Simulation summary

* the reaction Mo(PhEt)2(g) + 16 HCOOH(g) → Mo(s) + 32 CO(g) + 26 H2(g), PhEt: ethylbenzene: ωB97M(2) with measured sublimation enthalpies (remark: the same calculation in ωB97M-V missed its lab check) ΔrH(298 K) 24.93 eV